DFT results

Formula	Symmetry	Case	Method	Remark	Result
Al-terminated γ-TiAl(110) slab with an adsorbed oxygen atom	-	-	RPBE//rev-vdW-DF2	the same calculation in rev-vdW-DF2 missed its lab check	energy of formation from H2O(g) and H2(g) -1.49 eV
gas-phase dissociative ionization e⁻ + GaMe2(SiMe3) → GaMe2 + SiMe3⁺ + 2 e⁻	-	-	B2GP-PLYP-D3(BJ)//ωB97X-D3(BJ)	not checked against measurements	thermodynamic threshold (T = 0 K) 9.11 eV
aqueous conversion of [Pb(CH2N5)(H2O)4]⁺ (roughly square pyramidal, singlet, ligand bound by 1 ring N) to [Pb(CH2N5)(H2O)3]⁺ (seesaw, singlet, ligand bound by 1 ring N)	-	balanced by liquid water; ligand, in any protonation state: 5-aminotetrazolate	ωB97M-V/SMD//B3LYP-D4 with no outer waters	not checked against measurements	standard Gibbs energy difference (products − reactants) at 25 °C 0.9 kJ mol⁻¹
amorphous Al2O3 with 7.2 OH per nm²	-	reaction MoCl5 → MoCl4* + Cl* at a full inhibitor layer of bis(dimethylamino)dimethylsilane (bound by SiMe2(NMe2)2 + H* → SiC4H12N* + C2H7N; 1.8 per nm²), less one molecule per cell,, 1.11 nm² cell	HSE06-D3(BJ)//r²SCAN+rVV10	not checked against measurements; its electronic state is in doubt; one patch of a glass that a learned potential made; the slab has a lower form	ΔETS (vs. separated reactants) -1.07 eV; ΔE‡ (from the adsorbed state) 0.72 eV; increase in TS energy caused by the inhibitor, relative to the uninhibited surface, each at its best site 0.89 eV
single Ta adatom on H/Ru(0001) (θ_H = 1 ML in fcc hollows)	-	-	RPBE	the same calculation in r2SCAN+rVV10 missed its lab check on metal adatoms; the adatom is metastable, as it's lower once it enters or rearranges the surface	adatom binding energy relative to the free atom (negative = bound) -5.136 eV
Ir in place of one Ni atom 2.1 Å below the Al/Ni-terminated NiAl(110) surface	-	-	BEEF-vdW on rescaled rev-vdW-DF2 geometries	the same calculation in rev-vdW-DF2 missed its lab check on pure metals	substitution energy of Ir for Ni relative to solid Ir and ferromagnetic bulk Ni -0.42 eV; segregation energy E_seg with respect to the same type of site at a depth of 4.2 Å (negative if this site is favoured) 0.00 eV
Ti substituting for W at the (114)[1-10] symmetric tilt grain boundary in C11b WSi2	-	one solute atom per 0.82 nm²	PBEsol	not checked against measurements	min E_seg vs. substitutional solute in bulk WSi2 (E_seg < 0: segregation favored) -0.63 eV
amorphous ZrO2	-	one H2O molecule, at one cell's lowest site, centred 2.1 Å from the nearest atom of the undisturbed glass, closest contact H to O 1.40 Å	r²SCAN+rVV10	not checked against measurements; a learned potential made the glass; for the intact gas, which may also react with the glass	solution energy (relative to the free gas, negative if bound) -0.90 eV; ΔZPE of dissolution 0.10 eV
B3 (zinc blende) AlN substitutionally doped with 8.33 cation% Zn and 8.33 anion% O	-	zero external stress, random alloy modelled by one Al44Zn4N44O4 SQS	r²SCAN+rVV10	not checked against measurements	lattice parameter a 4.377 Å
gaseous Te(SiH3)2	-	name: bis(silyl)tellurium	ωB97M-V without VV10//ωB97X-D3(BJ)	not checked against measurements	α_iso (static, electronic) 14.9 Å3
non-crystalline HfO2 with 6.7 surface OH groups per square nanometer	-	reaction OH* + triazole → C2H2N3* + H2O (triazole = 1,2,4-triazole), simulation cell cross-section 1.19 nm²	ωB97M-V//r²SCAN+rVV10	not checked against measurements; one patch of a glass that a learned potential made	adsorbed-product state energy with respect to the isolated reactants -0.89 eV; overall reaction energy, separated reactants to separated products -0.10 eV; byproduct desorption energy, E_des 0.78 eV
CHF2* → CF2* + H* on Rh(111)	-	-	r²SCAN+rVV10//rev-vdW-DF2	the same calculation in rev-vdW-DF2 missed its lab check; the slab's lower magnetic state isn't used	activation energy from the adsorbed reactant 0.29 eV
bare Si(100), with buckled dimers (p(2×2))	-	N atom (bonded to O and N, and to Si of the surface) of intact adsorbed N2O, coverage 0.85 per nm²	r²SCAN on r²SCAN+rVV10 geometries	at best metastable, as a reacted form is lower; less sure, as electrons probably drifted into a level that the hole pulls down	final-state Bader charge of N, including the core-hole charge -0.44 e; gain in QTAIM electron population of the adsorbate due to the core hole (exaggerates the charge transfer) 0.51
the aqueous cleavage of the Ge-O bond of GeH3-OH by H3PO4	-	3 further explicit waters, etchant at 1 mol/L, an alternative to the lowest path found, associative path	LC-ωPBE-D3(BJ)/SMD//B3LYP-D4	this method missed its lab check; rough, as a constrained structure stands in for a saddle; a structure keeps a stray imaginary mode	Δ‡G at 25 °C (greatest increase from the reactants or any preceding local minimum) 52.8 kJ mol⁻¹
Si dangling bond (backed by two Si and one O) near the interface of SiO2 on Si(001) (model 3)	-	at a depth of 0.8 Å in the Si from interface 2	HSE06	one site in one model; this method missed its lab check	a_iso (29Si, atom with the most spin, q = 0) -477.7 MHz
bare (0001)-oriented β-Si3N4 surface	-	O atom (bonded to C, and to Si of the surface) of intact adsorbed CO, areal coverage of 0.67 per square nanometer	HSE06 ΔSCF on r²SCAN+rVV10 geometries	its lab check passed, but had no case like this; the surface is metastable, as it has a lower form; less sure, as electrons probably drifted into a level that the hole pulls down	binding energy Eb of the oxygen 1s level with respect to the vacuum level of the surface without adsorbates (calibrated to one measured line) 538.60 eV
gaseous SiH(OH)2	-	name: hydridodihydroxosilicon	binary-encounter-Bethe (BEB) theory on Hartree-Fock orbitals with an ωB97M-V threshold	not checked against measurements	maximum total electron ionization cross section σ_max 6.71 Å²; electron ionization (EI) cross-section peak energy 82 eV
Mo(CH3C(CH2)(CH3)N)(ads) on Mo(321)	-	-	rev-vdW-DF2	-	shortest Mo-Mo bond length at the adsorbate/surface interface 2.46 Å; minimum bond length from adsorbed-species carbon to surface molybdenum 2.45 Å; minimum bond length from adsorbed-species hydrogen to surface molybdenum 2.06 Å; minimum bond length from adsorbed-species nitrogen to surface molybdenum 2.05 Å; adsorbate Mo–C bond length 2.20 Å; adsorbate C–H bond length 1.16 Å
amorphous SiBCN with 8 at.% H (Si28B24N54C8H10 model)	-	one CH4 molecule, at one cell's bottleneck, in a ring of 5 Si, 3 B, 2 C and 6 N atoms, centred 1.58 Å from the nearest atom of the undisturbed glass, closest contact H to B 1.81 Å, at the transition state	r²SCAN+rVV10	the glass is a bond-switching model; for the intact gas, which may also react with the glass	total Bader charge of the molecule -0.02 e; maximum bond length in the molecule 1.095 Å; largest single-atom displacement of the glass network 1.13 Å; energy cost of deforming the glass 0.70 eV
the gas-phase ion-pair formation e⁻ + SiHF2Br → SiHF2⁺ + Br⁻ + e⁻	-	-	r²SCAN-D4//ωB97X-D3(BJ)	not checked against measurements	thermodynamic threshold (T = 0 K) 9.38 eV
clean RuAl(110)	-	surface Ru atom (bonded to 6 Al and 4 Ru, and to F of the adsorbate; level with the adsorbate-free surface's top heavy atom) beside reacted XeF2 (split into Xe (on Ru), F (on Al) and F (on Al and Ru)), areal coverage of 1.00 per square nanometer	PBEsol ΔSCF on r²SCAN+rVV10 geometries	its lab check passed, but had no case like this; other products may be lower	Ru 3d5/2 chemical shift referenced to the substrate's own Ru 3d5/2 line -0.12 eV
non-crystalline SiO2 carrying 4.1 OH per nm² of surface	-	surface O atom (bonded to H and Si, and to Zr of the adsorbate; donating an H bond to O; 1.3 Å below the adsorbate-free surface's top heavy atom; one of 2 alike) beside intact adsorbed ZrCl4, areal coverage of 0.69 per square nanometer	r²SCAN on r²SCAN+rVV10 geometries	one small patch, and a learned potential made the glass; the surface is metastable, as it has a lower form	Bader atomic charge q(O) in the electronic ground state -1.47 e; final-state Bader charge of O, including the core-hole charge -0.89 e; spread of initial-state O 1s binding-energy shifts over like sites (maximum minus minimum) 0.20 eV
CH3I adsorbed on Co/Si-terminated CoSi(100)	-	-	rev-vdW-DF2	-	change in zero-point vibrational energy (ZPVE) upon adsorption 0.02 eV; net Bader charge of the adsorbate 0.11 e; ΔΦ upon adsorption (1 adsorbate per 1.17 nm²) -0.57 eV; highest adsorbate normal-mode frequency (harmonic approximation) 3099 cm⁻¹
Cl-on-S substitutional defect in suspended monolayer 2H-WS2 subjected to 4% equibiaxial tension	-	-	r²SCAN+rVV10	-	stable charge state at midgap Fermi level 1 e
hexagonal lanthana	-	Al atom occupying a La lattice site (Al_La), charge +1, spin 1/2, about Cs symmetry, nucleus: Al with 4 O at 1.80 to 1.81 Å, part of the defect, 3.39 Å from the atom with the most spin	r²SCAN on HSE06 geometries	-	²⁷Al nuclear quadrupole coupling constant (NQCC) 7.73 MHz; net unpaired spin inside the atomic Voronoi polyhedron -0.003 electrons
silicon carbide	No. 186	N_C at the C core of the basal-plane 30° Shockley partial dislocation, 4H polytype, Burgers vector 1/3⟨1-100⟩, line along ⟨11-20⟩, glide plane (0001), core structure: glide set, with its core atoms paired along the line, one defect per 12.3 Å of line	HSE06 on r²SCAN geometries	the same calculation in r2SCAN missed its lab check in Si	segregation energy from the bulk (charge state +1) to the dislocation core (charge state 0), Fermi level at mid-gap, sign chosen so that positive means attraction 1.34 eV; binding energy to the dislocation in charge state +1 (positive = attractive) 0.43 eV
2H-molybdenum disulphide	No. 194	N–Nb defect pair (N_S–Nb_Mo), 2H polytype, at the measured lattice, charge 0, Cs symmetry, local vibrational mode: the 3rd highest of 4	HSE06	-	harmonic vibrational wavenumber 546 cm⁻¹
gas-phase dissociative electron attachment e⁻ + HNsBu2 → NsBu2 + H⁻	-	parent molecule: di-sec-butylamine	ωB97M-V//ωB97X-D3(BJ)	not checked against measurements	thermodynamic threshold (T = 0 K) 3.14 eV
clean Si(001)-2×1, with one Sn atom in the nearest like top site that isn't bonded to the site	-	reaction GeH4(g) → GeH3* + H* (dissociative adsorption) at the two atoms of one dimer (bare Si and bare Si), 2.36 nm² cell	r²SCAN+rVV10	-	transition-state interatomic distance of the Ge–Si bond made in the reaction 2.96 Å; transition-state interatomic distance of the H–Si bond made in the reaction 1.60 Å; TS bond length of the Ge–H bond that is cleaved 1.81 Å; lower bound on ν‡ (imaginary mode, absolute value) 214 cm⁻¹
indium gallium zinc oxide	No. 160	Si atom occupying a Zn lattice site (Si_Zn), ordered model, q = +2, n_def = 1×10²⁰ cm⁻³, without phonon-carrier scattering	HSE06 (partly with r²SCAN force constants) + T-matrix and Boltzmann transport	the same calculation in r2SCAN missed its lab check on dopants that give free carriers; the defect's scattering is probably a little low; the real, disordered material conducts heat much less well	defect contribution to the mean phonon scattering rate at 0.5 THz 0.18 ns⁻¹; defect contribution to the mean phonon scattering rate at 1 THz 4.1 ns⁻¹; defect contribution to the mean phonon scattering rate at 1.5 THz 41 ns⁻¹; defect contribution to the mean phonon scattering rate at 2 THz 180 ns⁻¹; defect contribution to the mean phonon scattering rate at 3 THz 70 ns⁻¹; defect contribution to the mean phonon scattering rate at 4 THz 91 ns⁻¹
amorphous In-Ga-Zn oxide (In:Ga:Zn = 2:1:1)	-	O atom (bonded to 2 In and 2 Zn; 3.29 Å from the defect) at interstitial H (charge +1; as a hydroxyl; nearest metals Zn at 2.6 Å, In at 2.6 Å, In at 2.6 Å, Zn at 3.0 Å and Ga at 3.0 Å)	r2SCAN	such values missed their lab check; a learned potential made the glass	nuclear quadrupole coupling constant C_Q of ¹⁷O 1.73 MHz; asymmetry parameter η of the electric field gradient tensor 0.82
monoclinic HfO2(010) between Mo(110) electrodes with 5.6 more O per nm²	-	model's 3 Mo atoms bonded to eight Mo and three O in the electrode in a stack	PBEsol on r²SCAN geometries	atoms' shifts narrowly missed their lab check; one small model of the interface	average initial-state Mo 3d core-electron binding energy shift (ΔCEBE) from the mean line in the electrode interior 0.60 eV; lowest Mo 3d binding energy shift in the initial-state approximation, relative to the average binding energy in the electrode interior 0.55 eV; highest molybdenum 3d core-level binding-energy shift (initial state) from the average over the interior of the electrode 0.69 eV